Computed values

[rVV10] C4H5N3O5 (No. 2), (001) plane strained biaxially by +1.5%, remaining dimensions unchanged: total energy per atom referenced to zero strain = 0.769 meV per atom, average in-plane stress (σ_xx + σ_yy)/2 (tensile > 0) = 0.824 GPa
[GFN1-xTB (tight binding)] Pb5Se7SnZn (No. 160), under uniaxial strain of +1% in the [0001] direction: total energy per atom referenced to zero strain = 0.289 meV per atom, σ (uniaxial, tension positive) = 0.361 GPa
[PET-MAD-S 1.6 (machine-learned potential)] Mo2Ta2W3 (No. 166), ε_biax = -1% in the (0001) plane: total energy per atom referenced to zero strain = 3.494 meV per atom, average in-plane stress (σ_xx + σ_yy)/2 (tensile > 0) = -3.461 GPa
[PET-OMat-S (machine-learned potential)] La5P4Sb (No. 12), ε_biax = +0.5% in the (001) plane: total energy per atom referenced to zero strain = 0.561 meV per atom, average in-plane stress (σ_xx + σ_yy)/2 (tensile > 0) = 0.618 GPa
[SevenNet-l3i5 (machine-learned potential)] Al4CoFeIr4Ni2Zr4 (No. 121), ε_biax = +3% in the (001) plane: total energy per atom referenced to zero strain = 1.570 meV per atom, average in-plane stress (σ_xx + σ_yy)/2 (tensile > 0) = 0.128 GPa
[Stillinger-Weber (force field)] Cd5HgS3Se2Te (No. 8), (001) plane strained biaxially by -2.4%, remaining dimensions unchanged: total energy per atom referenced to zero strain = 13.27 meV per atom, average in-plane stress (σ_xx + σ_yy)/2 (tensile > 0) = -3.419 GPa
[DFT (r2SCAN)] As3PRu2 (No. 6), ε_biax = -2.4% in the (001) plane: total energy per atom referenced to zero strain = 25.03 meV per atom, average in-plane stress (σ_xx + σ_yy)/2 (tensile > 0) = -10.54 GPa
[CHGNet 0.3.0 (machine-learned potential)] Se3Y2 (No. 164), [1-100]–[0001] shear strain: +0.75%: total energy per atom referenced to zero strain = 0.092 meV per atom, shear stress = 0.147 GPa
[CHGNet 0.3.0 (machine-learned potential)] orthorhombic N5Ta3, ε_biax = -0.5% in the (100) plane: total energy per atom referenced to zero strain = 0.600 meV per atom, average in-plane stress (σ_xx + σ_yy)/2 (tensile > 0) = -1.502 GPa
[r2SCAN+D3(BJ)] Sb2Se2Te (No. 160), [11-20]–[1-100] shear strain: +0.75%: total energy per atom referenced to zero strain = 0.162 meV per atom, shear stress = 0.239 GPa
[CHGNet 0.3.0 (machine-learned potential)] CNTi2 (No. 12), under uniaxial strain of -3% in the [100] direction: total energy per atom referenced to zero strain = 6.144 meV per atom, σ (uniaxial, tension positive) = -6.669 GPa
[PET-OMAD-S+D3(BJ) (machine-learned potential)] CB4Cl6O (R3m), +1.5% shear strain between [0001] and [11-20]: total energy per atom referenced to zero strain = 0.008 meV per atom, shear stress = 0.029 GPa
[DFT (r2SCAN)] CoGeMn (No. 194), uniaxially strained by -2.25% along [11-20], zero transverse strain (remark: doubtful): total energy per atom referenced to zero strain = 6.180 meV per atom, σ (uniaxial, tension positive) = -6.966 GPa
[PET-OMAD-S (machine-learned potential)] Ga3Al2P4Sb (Imm2), +1.5% biaxial strain in the (001) plane: total energy per atom referenced to zero strain = 3.149 meV per atom, average in-plane stress (σ_xx + σ_yy)/2 (tensile > 0) = 1.521 GPa
[DFT (PBEsol)] chalcopyrite As2SnZn, under uniaxial strain of +0.8% in the [110] direction: total energy per atom referenced to zero strain = 0.381 meV per atom, σ (uniaxial, tension positive) = 0.661 GPa
[SevenNet-l3i5 (machine-learned potential)] Ni2Sc7Te2 (No. 44), under uniaxial strain of -1.5% in the [100] direction: total energy per atom referenced to zero strain = 0.628 meV per atom, σ (uniaxial, tension positive) = -0.644 GPa
[EAM (force field)] AlMo5 (No. 65), ε_biax = -1.5% in the (010) plane: total energy per atom referenced to zero strain = 7.934 meV per atom, average in-plane stress (σ_xx + σ_yy)/2 (tensile > 0) = -5.338 GPa
[PET-MAD-S 1.6 (machine-learned potential)] pyrite N2Pt, (111) plane strained biaxially by -1.5%, remaining dimensions unchanged: total energy per atom referenced to zero strain = 8.944 meV per atom, average in-plane stress (σ_xx + σ_yy)/2 (tensile > 0) = -10.57 GPa
[PET-OMat-S (machine-learned potential)] Co2CuNi (No. 11), under uniaxial strain of -3% in the [100] direction: total energy per atom referenced to zero strain = 6.835 meV per atom, σ (uniaxial, tension positive) = -6.512 GPa
[rVV10] C10H8N6 (No. 14), [100]–[010] shear strain: +2.25%: total energy per atom referenced to zero strain = 0.124 meV per atom, shear stress = 0.185 GPa
[rSCAN] Ga2Al3P5 (Cm), +1.5% uniaxial strain along [100], other dimensions held: total energy per atom referenced to zero strain = 2.446 meV per atom, σ (uniaxial, tension positive) = 2.640 GPa
[DFT (r2SCAN)] Si2Zr (No. 63), under uniaxial strain of +2.25% in the [100] direction: total energy per atom referenced to zero strain = 5.387 meV per atom, σ (uniaxial, tension positive) = 4.538 GPa
[PET-MAD-S 1.6 (machine-learned potential)] Ag2Ga2S5Zn (No. 8), ε_biax = -0.5% in the (001) plane: total energy per atom referenced to zero strain = 0.272 meV per atom, average in-plane stress (σ_xx + σ_yy)/2 (tensile > 0) = -0.406 GPa
[PET-OMat-S (machine-learned potential)] AuNaO2 (No. 63), under uniaxial strain of +1% in the [010] direction: total energy per atom referenced to zero strain = 0.405 meV per atom, σ (uniaxial, tension positive) = 0.806 GPa
[hybrid DFT (HSE06)] NaCl-type InP, under uniaxial strain of +2.4% in the [110] direction (remark: doubtful): total energy per atom referenced to zero strain = 2.780 meV per atom
[DFT (PBEsol)] Ca6LiN3Na2Se3 (No. 12), (100) plane strained biaxially by +3%, remaining dimensions unchanged: total energy per atom referenced to zero strain = 15.40 meV per atom, average in-plane stress (σ_xx + σ_yy)/2 (tensile > 0) = 4.004 GPa
[SevenNet-0 (machine-learned potential)] Nb2PdTa8 (No. 12), under uniaxial strain of +0.8% in the [010] direction: total energy per atom referenced to zero strain = 0.226 meV per atom, σ (uniaxial, tension positive) = 0.490 GPa
[SG4] CdHg3Te7Zn3 (No. 160), ε_biax = +1.2% in the (0001) plane: total energy per atom referenced to zero strain = 2.038 meV per atom, average in-plane stress (σ_xx + σ_yy)/2 (tensile > 0) = 0.905 GPa
[SevenNet-0 (machine-learned potential)] Co2Sn5Y4 (No. 12), ε_biax = +0.5% in the (010) plane: total energy per atom referenced to zero strain = 0.288 meV per atom, average in-plane stress (σ_xx + σ_yy)/2 (tensile > 0) = 0.390 GPa
[DFT (PBEsol)] CoInMn2N (No. 123), (001) plane strained biaxially by +2%, remaining dimensions unchanged (remark: doubtful): total energy per atom referenced to zero strain = 14.18 meV per atom
[PET-OMAD-S (machine-learned potential)] HfTa (No. 221), ε_biax = -2.25% in the (001) plane: total energy per atom referenced to zero strain = -0.879 meV per atom, average in-plane stress (σ_xx + σ_yy)/2 (tensile > 0) = 0.020 GPa
[PET-OMat-S (machine-learned potential)] AlCr8 (No. 139), under uniaxial strain of -0.5% in the [001] direction: total energy per atom referenced to zero strain = 0.299 meV per atom, σ (uniaxial, tension positive) = -1.620 GPa